Li3La7Fe2O16 (space group Cm) was studied in r2SCAN, where its density equals 6.23 g/cm³, its energy above competing phases equals 18 meV/atom and its cohesive energy equals 6.11 eV/atom.

Cu<sub>2</sub>In<sub>2</sub>TeS<sub>3</sub> (space group C2) was studied in r2SCAN+rVV10, where its density equals 5.26 g/cm³, its energy above competing phases equals 27 meV/atom and its cohesive energy equals 3.69 eV/atom.

Within r2SCAN+rVV10, GaSnSb (space group I4mm) is found to have a density of 6.93 g/cm³, an energy above competing phases of 337 meV/atom, a cohesive energy of 2.90 eV/atom and a states at Fermi level of 0.44 per eV per atom.

Within r2SCAN+U, Li<sub>4</sub>Ni<sub>3</sub>Mn(PO<sub>4</sub>)<sub>4</sub> (space group Pm) is found to have a density of 3.77 g/cm³ and an energy above competing phases of 4 meV/atom.

Within r2SCAN, Ba6Rh2Ag (space group P-31m) is found to have a density of 4.68 g/cm³, an energy above competing phases of 21 meV/atom, a cohesive energy of 3.10 eV/atom and a states at Fermi level of 0.64 per eV per atom.

Ba3Sb2S7 (space group C2/c) was studied in r2SCAN+rVV10, where its density equals 4.21 g/cm³, its energy above competing phases equals -18 meV/atom and its cohesive energy equals 4.28 eV/atom.

V2RuGe (space group F-43m) was studied in r2SCAN, where its density equals 8.42 g/cm³, its energy above competing phases equals 79 meV/atom, its cohesive energy equals 5.24 eV/atom and its states at Fermi level equals 0.60 per eV per atom.

Co2As2O5 (space group P-1) was studied in r2SCAN+U, where its density equals 4.76 g/cm³.

Within r2SCAN, Pr6N5 (space group C2/m) is found to have a density of 7.08 g/cm³, an energy above competing phases of -4 meV/atom and a states at Fermi level of 0.29 per eV per atom.

Ti2TaC3 (space group Pnma) was studied in r2SCAN, where its density equals 8.25 g/cm³, its energy above competing phases equals -2 meV/atom, its cohesive energy equals 7.64 eV/atom and its states at Fermi level equals 0.25 per eV per atom.

MgHfB4 (space group P6/mmm) was studied in r2SCAN, where its density equals 6.94 g/cm³, its energy above competing phases equals 30 meV/atom, its cohesive energy equals 6.08 eV/atom and its states at Fermi level equals 0.11 per eV per atom.

Within r2SCAN, Nd2Pt3P (space group Fmmm) is found to have a density of 11.80 g/cm³, an energy above competing phases of 36 meV/atom and a states at Fermi level of 0.30 per eV per atom.

AgZn2BO4 (space group I-42m) was studied in r2SCAN, where its density equals 6.27 g/cm³, its energy above competing phases equals 45 meV/atom and its cohesive energy equals 4.56 eV/atom.

dysprosium nickel silicide (DyNi6Si4) (space group #187) was studied in r2SCAN, where its density equals 7.63 g/cm³, its energy above competing phases equals 2 meV/atom and its states at Fermi level equals 0.50 per eV per atom.

LaMoO4 (space group P21/c) was studied in r2SCAN+rVV10, where its density equals 6.25 g/cm³, its energy above competing phases equals 68 meV/atom and its cohesive energy equals 6.49 eV/atom.

Within r2SCAN, hexagonal TaB<sub>2</sub> is found to have a density of 12.30 g/cm³, an energy above competing phases of 66 meV/atom, a cohesive energy of 7.42 eV/atom and a states at Fermi level of 0.32 per eV per atom. In the lab, it shows a density of 12.54 g/cm³ and a cohesive energy of 7.37 eV per atom (hexagonal, atomization energy from thermochemical data at 298 K).

Within r2SCAN, CaLaMgSbO<sub>6</sub> (space group P2<sub>1</sub>) is found to have a density of 5.67 g/cm³ and a cohesive energy of 5.58 eV/atom.

Within HSE06, PrNbO<sub>4</sub> (space group C2/c) is found to have a density of 6.04 g/cm³ and an energy above competing phases of -93 meV/atom.

cubic BaNbO<sub>3</sub> was studied in r2SCAN+rVV10, where its density equals 6.76 g/cm³, its energy above competing phases equals -25 meV/atom, its cohesive energy equals 6.70 eV/atom and its states at Fermi level equals 0.25 per eV per atom.

ordered Cd<sub>0.8</sub>Zn<sub>0.2</sub>Se (space group R3m) was studied in r2SCAN, where its density equals 5.48 g/cm³, its energy above competing phases equals 18 meV/atom and its cohesive energy equals 2.60 eV/atom.

ThCuPO (space group P4/nmm) was studied in r2SCAN+rVV10, where its density equals 9.13 g/cm³, its energy above competing phases equals -54 meV/atom, its cohesive energy equals 6.43 eV/atom and its states at Fermi level equals 0.04 per eV per atom.

Within r2SCAN+U, NiGe(BO<sub>3</sub>)<sub>2</sub> (space group R-3) is found to have a density of 4.82 g/cm³ and an energy above competing phases of -12 meV/atom.

Within r2SCAN, Mg<sub>2</sub>Nb<sub>2</sub>O<sub>7</sub> (space group C2/m) is found to have a density of 3.88 g/cm³, an energy above competing phases of 65 meV/atom and a cohesive energy of 6.22 eV/atom.

BaPtSi (space group P213) was studied in r2SCAN, where its density equals 8.05 g/cm³, its energy above competing phases equals -172 meV/atom, its cohesive energy equals 5.20 eV/atom and its states at Fermi level equals 0.20 per eV per atom.